Simulation summary

[PET-OMAD-S (machine-learned potential)] monoclinic Zn2Ge2P3Sb (C2): mean atomic volume = 21.5 A^3/atom
[r²SCAN] trigonal FeRbO6Cl (P312): calculated band gap Eg = 0.82 eV
[r²SCAN] trigonal Cd5MgS2Te4 (P3m1), at p = 1.5 GPa: calculated band gap Eg = 0.70 eV
[LDA] Mg2BiSbO6 (R-3): E_form = -1.94 eV/atom
[GAM] LaYAg2 (Amm2) (remark: doubtful: it relaxed to a cell whose proportions differ from the given one's by over 8%): electronic density of states near the Fermi level (within about 0.2 eV) = 1.318 states/eV per atom, mean magnitude of the group velocity on the Fermi surface = 1.856 10⁵ m/s
[AM05] Sc3RuGa2Al3 (P-62m): mean atomic volume = 17.3 A^3/atom
[GGA-PBEsol] trigonal Ag2KCsTe2 (P-3m1): calculated band gap Eg = 0.50 eV
[r²SCAN] tetragonal ZnCaAsF (P4/nmm): E_form = -2.07 eV/atom
[r²SCAN+D3(BJ)-ATM] orthorhombic AlIn3P3As (Amm2), +2.4% equibiaxial strain in (010) (remark: doubtful): mean high-frequency relative permittivity = 9.604, zero-frequency electronic refractive index (directional average) = 3.099
[sX-LDA] Sc2SnGeO7 (Cm): calculated band gap Eg = 5.18 eV
[AM05] Ni2PdCu3P6 (R-3): E_form = -0.20 eV/atom
[RPA@r²SCAN] V5Mo (P4/mmm): E_form = -0.03 eV/atom
[PET-OMAD-S (machine-learned potential)] tetragonal CdMgSeS (I41md): aggregate shear-wave velocity VS = 2.710 km s⁻¹, θD^el = 330.8 K
[rVV10] trigonal ordered Ga0.875Al0.125S (P3m1), -0.5% [11-20] uniaxial strain: mean atomic volume = 22.3 A^3/atom
[LDA] triclinic HFeO2 (P1): calculated band gap Eg = 0.61 eV
[HSE06] ScPdPtSn (F-43m): E_form = -1.10 eV/atom